Computed values

crystal & symmetry & functional & unscreened Drude plasma frequency ħω_p [eV] & lowest principal unscreened plasma frequency [eV] & lowest-energy plasmon [eV] & LSPR quality factor −ε′/ε″ (λ = 633 nm) & solar absorptivity of the opaque material [%] & VLT (10 nm film) [%] \\
\hline
Ag$_6$ZnAl$_5$ & C2/m & r²SCAN & 7.28 & 6.75 & 9.82 & 0.88 & 22 & 21 \\